crystal & system & functional & remark & std. dev. over atoms of the initial-state In 3d BE shift [eV] \\
\hline
amorphous In$_{3}$GaZn$_{2}$O$_{8}$ capped with amorphous Al$_{2}$O$_{3}$ & mean line of the regular In atoms inside the amorphous In3GaZn2O8 in a stack & PBEsol on HSE06 geometries & one small model of the interface & 0.25 \\
Al$_{2}$O$_{3}$ film on a cation-terminated (001) In$_{0.5}$Ga$_{0.5}$As substrate & mean line of the regular In atoms inside the In0.5Ga0.5As in a stack & PBEsol on HSE06 geometries & one small model of the interface; the alloy is an ordered stand-in & 0.03 \\